{"compound": "HfB2", "space_group": "P6/mmm", "system": "Nb diffusion by exchange with a vacancy, at a Hf lattice site with a paired Hf vacancy, rich limits bounded by the pure elements or by spontaneously forming vacancies, no competing compounds included", "method": "PBEsol on r2SCAN geometries", "remark": "the same calculation in r2SCAN missed its lab check; may not be converged with the cell's size; diffusion in real samples may be far faster", "E_a for diffusion, equilibrium c_v, Hf-rich [eV]": 12.02, "E_a for diffusion, equilibrium c_v, B-rich [eV]": 8.78}
{"compound": "Ru2Al3", "space_group": "I4/mmm", "system": "Nb diffusion by exchange with a vacancy, at an Al lattice site with a paired Al vacancy, rich limits bounded by the pure elements or by spontaneously forming vacancies, no competing compounds included", "method": "PBEsol on r2SCAN geometries", "remark": "the same calculation in r2SCAN missed its lab check; a lower, disordered structure isn't counted; an upper bound; diffusion in real samples may be far faster", "E_a for diffusion, equilibrium c_v, Ru-rich [eV]": 3.14, "E_a for diffusion, equilibrium c_v, Al-rich [eV]": 4.26}
{"compound": "Mo3Al", "space_group": "Pm-3n", "system": "Ni diffusion by exchange with a vacancy, at a Mo lattice site with a paired Mo vacancy, rich limits bounded by the pure elements or by spontaneously forming vacancies, no competing compounds included", "method": "RPBE on r2SCAN geometries", "remark": "the same calculation in r2SCAN missed its lab check; an upper bound; diffusion in real samples may be far faster", "E_a for diffusion, equilibrium c_v, Mo-rich [eV]": 5.29, "E_a for diffusion, equilibrium c_v, Al-rich [eV]": 4.98}
{"compound": "MoP", "space_group": "P-6m2", "system": "Si migration by the vacancy mechanism, on P's site, paired with a vacancy of P, rich limits set by the pure elements or spontaneous vacancies, ignoring other compounds", "method": "PBEsol on r2SCAN geometries", "remark": "the same calculation in r2SCAN missed its lab check; diffusion in real samples may be far faster", "E_a for diffusion, equilibrium c_v, Mo-rich [eV]": 3.62, "E_a for diffusion, equilibrium c_v, P-rich [eV]": 5.15}
{"compound": "TaN", "space_group": "P-6m2", "system": "Li diffusion by exchange with a vacancy, at a Ta lattice site with a paired Ta vacancy, rich limits bounded by the pure elements or by spontaneously forming vacancies, no competing compounds included", "method": "PBEsol on r2SCAN geometries", "remark": "the same calculation in r2SCAN missed its lab check; a structure wasn't relaxed in its final electronic state; diffusion in real samples may be far faster", "E_a for diffusion, equilibrium c_v, Ta-rich [eV]": 5.90, "E_a for diffusion, equilibrium c_v, N-rich [eV]": 3.23}
{"compound": "RuTi", "space_group": "Pm-3m", "system": "Be diffusion by exchange with a vacancy, at a Ru lattice site with a paired Ru vacancy, rich limits bounded by the pure elements or by spontaneously forming vacancies, no competing compounds included", "method": "PBEsol on r2SCAN geometries", "remark": "the same calculation in r2SCAN missed its lab check; a structure wasn't relaxed in its final electronic state; an upper bound; diffusion in real samples may be far faster", "E_a for diffusion, equilibrium c_v, Ru-rich [eV]": 6.62, "E_a for diffusion, equilibrium c_v, Ti-rich [eV]": 5.11}
{"compound": "V2AlC", "space_group": "P63/mmc", "system": "Re diffusion by exchange with a vacancy, occupying the Al lattice site, associated with a missing Al atom", "method": "optB86b-vdW on r2SCAN geometries", "remark": "the same calculation in r2SCAN missed its lab check; diffusion in real samples may be far faster", "activation energy of diffusion with equilibrium vacancies, referenced to bulk Al [eV]": 4.24}
{"compound": "RuSi", "space_group": "Pm-3m", "system": "Be diffusion by exchange with a vacancy, at a Ru lattice site with a paired Ru vacancy, rich limits bounded by the pure elements or by spontaneously forming vacancies, no competing compounds included", "method": "r2SCAN", "remark": "this method missed its lab check; an upper bound; diffusion in real samples may be far faster", "E_a for diffusion, equilibrium c_v, Ru-rich [eV]": 4.22, "E_a for diffusion, equilibrium c_v, Si-rich [eV]": 3.95}
{"compound": "ScAl", "space_group": "Pm-3m", "system": "Sn diffusion by exchange with a vacancy, at an Al lattice site with a paired Al vacancy, rich limits bounded by the pure elements or by spontaneously forming vacancies, no competing compounds included", "method": "optB86b-vdW on r2SCAN geometries", "remark": "the same calculation in r2SCAN missed its lab check; the whole cell distorts, so it may depend on the cell's size; an upper bound; diffusion in real samples may be far faster", "E_a for diffusion, equilibrium c_v, Sc-rich [eV]": 2.77, "E_a for diffusion, equilibrium c_v, Al-rich [eV]": 3.72}
{"compound": "Ta2AlC", "space_group": "P63/mmc", "system": "V migration by the vacancy mechanism, on Al's site, paired with a vacancy of Al", "method": "r2SCAN", "remark": "this method missed its lab check; diffusion in real samples may be far faster", "activation energy of diffusion with equilibrium vacancies, referenced to bulk Al [eV]": 4.17}
{"compound": "PtAl2", "space_group": "Fm-3m", "system": "Fe migration by the vacancy mechanism, on Al's site, paired with a vacancy of Al, rich limits set by the pure elements or spontaneous vacancies, ignoring other compounds", "method": "r2SCAN", "remark": "this method missed its lab check; diffusion in real samples may be far faster", "E_a for diffusion, equilibrium c_v, Pt-rich [eV]": 2.03, "E_a for diffusion, equilibrium c_v, Al-rich [eV]": 3.48}
{"compound": "NbSi2", "space_group": "P6222", "system": "vacancy-mediated Si self-diffusion, self-diffusion, chemical potentials bounded by the elemental phases or spontaneous vacancy formation, competing compounds not considered", "method": "optB86b-vdW on r2SCAN geometries", "remark": "the same calculation in r2SCAN missed its lab check; diffusion in real samples may be far faster", "E_a for diffusion, equilibrium c_v, Nb-rich [eV]": 2.29, "E_a for diffusion, equilibrium c_v, Si-rich [eV]": 3.08}
{"compound": "OsAl", "space_group": "Pm-3m", "system": "Sc migration by the vacancy mechanism, starting from Sc on Os's site and a vacancy of Os, whose lowest pair has Sc moved to Al's site, rich limits set by the pure elements or spontaneous vacancies, ignoring other compounds", "method": "optB86b-vdW on r2SCAN geometries", "remark": "the same calculation in r2SCAN missed its lab check; an upper bound; diffusion in real samples may be far faster", "E_a for diffusion, equilibrium c_v, Os-rich [eV]": 3.98, "E_a for diffusion, equilibrium c_v, Al-rich [eV]": 3.25}
{"compound": "NiSi2", "space_group": "Fm-3m", "system": "vacancy-mediated Ni self-diffusion, self-diffusion, chemical potentials bounded by the elemental phases or spontaneous vacancy formation, competing compounds not considered", "method": "RPBE on r2SCAN geometries", "remark": "the same calculation in r2SCAN missed its lab check; diffusion in real samples may be far faster", "E_a for diffusion, equilibrium c_v, Ni-rich [eV]": 5.17, "E_a for diffusion, equilibrium c_v, Si-rich [eV]": 4.23}
{"compound": "Mo2C", "space_group": "Pbcn", "system": "Ir diffusion by exchange with a vacancy, substituting for Mo, with an Mo vacancy partner, cell setting a < c < b, rich conditions bounded by the elemental phases or by spontaneous vacancy formation, other compounds neglected", "method": "RPBE on r2SCAN geometries", "remark": "the same calculation in r2SCAN missed its lab check; diffusion in real samples may be far faster", "E_a for diffusion, equilibrium c_v, Mo-rich [eV]": 4.66, "E_a for diffusion, equilibrium c_v, C-rich [eV]": 4.39}
{"compound": "MoC", "space_group": "P-6m2", "system": "Fe migration by the vacancy mechanism, on C's site, paired with a vacancy of C, rich limits set by the pure elements or spontaneous vacancies, ignoring other compounds", "method": "optB86b-vdW on r2SCAN geometries", "remark": "the same calculation in r2SCAN missed its lab check; a lower path may be missing; diffusion in real samples may be far faster", "E_a for diffusion, equilibrium c_v, Mo-rich [eV]": 3.89, "E_a for diffusion, equilibrium c_v, C-rich [eV]": 4.34}